Computed values

formula & symmetry & method & result \\
\hline
NiPd$_8$Al$_2$ & No. 71 & r2SCAN & Bader volume averaged over Ni sites 11.3 Å3; Bader volume averaged over Pd sites 17.3 Å3; Bader volume averaged over Al sites 5.9 Å3 \\
Mn$_3$Pt$_7$ & No. 12 & r2SCAN & closest Mn–Pt contact distance 2.73 Å \\